DFT results

Compound	Symmetry	System	Method	Result
Sc<sub>2</sub>ZrN<sub>3</sub>	Immm	-	DFT-r2SCAN	a-axis lattice constant 3.203 Å; unit-cell parameter b 4.516 Å; unit-cell edge length c 9.605 Å; mass density 5.334 g/cc; average nearest-neighbor distance 2.258 Å
TiPdZnAl	F-43m	-	DFT-r2SCAN	a-axis lattice constant 6.192 Å; mass density 6.902 g/cc; average nearest-neighbor distance 2.681 Å
MgAuGa	F-43m	-	DFT-r2SCAN	a-axis lattice constant 6.195 Å; mass density 8.130 g/cc; average nearest-neighbor distance 2.683 Å; mean Ga–neighbor distance (4 nearest neighbors) 2.683 Å
CaIrSn	P4/nmm	+3% biaxial strain in the (001) plane	DFT-r2SCAN	a-axis lattice constant 4.557 Å; unit-cell edge length c 6.947 Å; mass density 8.081 g/cc; average nearest-neighbor distance 2.842 Å; smallest first-neighbour distance of iridium 2.718 Å; d<sub>max</sub> from Ir to its first coordination shell 2.718 Å